Computed values

[HSE] cubic diamond (carbon), aluminum–carbon complex (Al(C)–C(i)), charge -2, spin 1/2, about Cs symmetry, nucleus: C with 4 C at 1.39 to 1.55 Å, 1.39 Å from the atom with the most spin: isotropic ¹³C hyperfine coupling a = -23.3 MHz, axial ¹³C hyperfine coupling b (A∥ = a + 2b) = -1.67 MHz, net spin on the atom (in its Voronoi cell) = 0.004 electrons, net s spin on the atom (in its PAW sphere) = -0.004 electrons, net p spin on the atom (in its PAW sphere) = -0.015 electrons
[HSE] 4H-SiC in P63mc, Si on C's site next to interstitial O, 4H polytype, charge +1, spin 1/2, on the quasi-cubic site of C, about C1 symmetry, nucleus: C with 4 Si at 1.86 to 1.90 Å, 3.08 Å from the atom with the most spin, mean of 2 alike (remark: this charge is never the stable one): isotropic ¹³C hyperfine coupling a = 12.7 MHz, axial ¹³C hyperfine coupling b (A∥ = a + 2b) = 2.76 MHz, net spin on the atom (in its Voronoi cell) = 0.027 electrons, net s spin on the atom (in its PAW sphere) = 0.002 electrons, net p spin on the atom (in its PAW sphere) = 0.014 electrons